Simulation summary

At the B2GP-PLYP-D3(BJ)//ωB97X-D3(BJ) level, dissociative electron capture by gaseous MoCl₂(CO) to give MoCl(CO)⁻ and atomic chlorine (remark: not checked against measurements; a ground state's spin is unsure) shows a thermochemical onset at 0 K of 2.24 eV.
At the transition-state theory on r²SCAN+rVV10 level, the reaction HfCp2Cl2 → C10H9Cl2Hf* + H* (by C-H scission; HfCp2Cl2 = dichlorobis(cyclopentadienyl)hafnium) on pristine Pt(111) (10 Pa gas pressure, 1.07 nm² cell) (remark: this method missed its lab check on sticking probabilities; a lower path may exist; a lower, reacted state exists; its electronic state is in doubt; with estimated vibrations) shows an activation energy of the reaction from the adsorbed state, from the local Arrhenius slope at 250 °C of 0.30 eV, a log10 of the frequency factor for reaction of the adsorbed molecule in s⁻¹ at 250 °C of 12.3, a log10(k/s⁻¹) from the adsorbed state at 250 °C of 9.4, a log10 k_r (reverse reaction, k_r in s⁻¹) at 250 °C of 5.8 and a log10 of the reaction probability per surface collision at 250 °C of 0.0.
At the optB88-vdW//rev-vdW-DF2 level, H loss from Si₃H₈* to give SiH₃SiHSiH₃* and H* on the Si-terminated (111) facet of C54-type TiSi₂ already carrying 8.8 Si adatoms per nm² (1.36 nm² of surface per periodic cell) (remark: the same calculation in rev-vdW-DF2 missed its lab check on clean surfaces' barriers; the clean surface was searched harder than the layer; it binds differently on the clean surface; the clean surface's value is doubtful) shows an E_TS(covered) − E_TS(clean), both relative to the gas phase of 0.96 eV.
At the ωB97M-V with measured sublimation enthalpies and rev-vdW-DF2's formation energy of the solid level, the reaction 3 Ir(C2H4)2Cp(g) + 5 SiH4(g) → Ir3Si5(s) + 3 CpH(g) + 6 C2H4(g) + 17/2 H2(g) (remark: this method missed its lab check) shows an enthalpy change of the reaction at 298 K of -5.38 eV.
At the hybrid DFT (HSE06) level, oxygen vacancy in amorphous In–Ga–O (In:Ga = 1:2) (S8 (180-atom structural model)) (remark: a learned potential made the glass; not checked against measurements; the RPA puts such levels lower in energy; corrected for the glass's own relaxation) shows an E_c − E(+2/0), lowest-energy site for each charge state of -0.16 eV.
At the r²SCAN+rVV10 level, the reaction O-H* + AsH3 → O-AsH2* + H2 on amorphous Al2O3 with 7.2 OH per nm² (1.11 nm² cell) (remark: this method missed its lab check on barriers; a lower path may exist; one patch of a glass that a learned potential made; the slab has a lower form) shows a transition-state energy relative to the adsorbed state of 1.98 eV and an E_TS relative to the separated reactants of 1.57 eV.
According to ωB97M(2) with measured sublimation enthalpies, the reaction CoCp2(g) + 5 H2(g) → Co(s) + 2 CH3CHCH2(g) + 2 C2H4(g) (remark: the same calculation in ωB97M-V missed its lab check) has an enthalpy change of the reaction at 298 K of -0.41 eV.
At the r²SCAN+rVV10 level, an M-phase (P21/c) ZrO₂ (001) film with 6 layers of metal ions and vacuum on both sides (unpassivated) (remark: not checked against measurements) shows a layer-resolved ECoN averaged over both slab faces, cation layer 1 from the surface of 4.8, a layer-resolved ECoN averaged over both slab faces, cation layer 2 from the surface of 6.2 and a layer-resolved ECoN averaged over both slab faces, cation layer 3 from the surface of 6.5.
At the r²SCAN on HSE06 geometries level, Cu on Si's site in alpha-quartz SiO2 in P3221 (charge -1, spin 1, about C2 symmetry, nucleus: Si with 4 O at 1.59 to 1.63 Å, 3.11 Å from the atom with the most spin, mean of 2 alike) (remark: the isotropic part lacks core polarization) shows a Si-29 contact hyperfine constant of -1.10 MHz and an anisotropic ²⁹Si hyperfine constant b (A∥ = a + 2b) of -1.25 MHz.
At the harmonic transition-state theory on r²SCAN+rVV10//rev-vdW-DF2 level, the reaction COOH* → CO2* + H* on Ni/Si-terminated NiSi(010) (axes b < a < c) (remark: the same calculation in rev-vdW-DF2 missed its lab check on barriers) shows a decadic logarithm of the forward rate coefficient in s⁻¹ at 200 °C of 8.7, a decadic logarithm of the forward rate coefficient in s⁻¹ at 300 °C of 9.4, a decadic logarithm of the forward rate coefficient in s⁻¹ at 400 °C of 10.0 and a log10(k_rev/s⁻¹) at 300 °C, per site at unit coverages of 2.8.
According to r²SCAN on HSE06 geometries, P incorporated on the O sublattice (P(O)) in monoclinic hafnium oxide in P2₁/c, monoclinic (charge 0, spin 1/2, on the O site with 3 Hf at a mean 2.08 Å, about C1 symmetry, nucleus: O with 4 Hf at 2.14 to 2.31 Å, 2.98 Å from the atom with the most spin) (remark: this charge is never the stable one) has a ¹⁷O quadrupolar coupling constant C_Q of -0.96 MHz and a net spin within the atom's Voronoi cell of 0.027 electrons.
At the transition-state theory on PBE0-D3(BJ) level, the gas-phase reaction Si(OiPr)4 + H2O → Si(OH)(OiPr)3 + iPrOH (remark: not checked against measurements; the barrier from the reactants' complex may be much higher) shows a log10 of the pseudo-first-order rate coefficient (s⁻¹) at 200 °C under 100 Pa of the co-reactant of -8.2, a log10 of the pseudo-first-order rate coefficient (s⁻¹) at 300 °C under 100 Pa of the co-reactant of -6.4 and a log10 of the pseudo-first-order rate coefficient (s⁻¹) at 400 °C under 100 Pa of the co-reactant of -5.2.
According to scalar-relativistic r²SCAN, a pair of neutral Mg and Ba atoms in vacuum (state: lowest found, ratio: interaction energy / unscreened nuclear repulsion energy) (remark: not checked against measurements) has a Coulomb screening factor for atoms 0.2 Å apart of 0.238, a Coulomb screening factor for atoms 0.25 Å apart of 0.184, a Coulomb screening factor for atoms 0.3 Å apart of 0.147, a Coulomb screening factor for atoms 0.35 Å apart of 0.118, a Coulomb screening factor for atoms 0.4 Å apart of 0.0952 and a Coulomb screening factor for atoms 0.45 Å apart of 0.0775.
At the RPBE level, a single Cu adatom on Ru(0001) with Pt in a quarter of its top layer (remark: not checked against measurements; the added element's arrangement is assumed) shows an activation energy for adatom hopping along the easiest direction of 0.172 eV.
At the ωB97M-V//r²SCAN+rVV10 level, gaseous InCl3 (remark: only r2SCAN+rVV10 has a lab check's verdict) shows a dimerisation energy per dimer, negative if bound of -1.32 eV.
According to HSE06 on r²SCAN geometries, an In atom (bonded to 5 O; to 6 O without the defect; 2.47 Å from the defect) at an O vacancy (charge +2; the missing O was bonded to 2 In and 2 Zn; nearest metals Zn at 2.2 Å, Zn at 2.4 Å, In at 2.5 Å, In at 2.7 Å and Ga at 2.9 Å) in amorphous In-Ga-Zn-O (In:Ga:Zn = 2:1:1) (remark: such values missed their lab check, which had only other elements; a learned potential made the glass; includes a lasting rearrangement of the glass) has an indium-115 quadrupolar coupling C_Q of 341 MHz.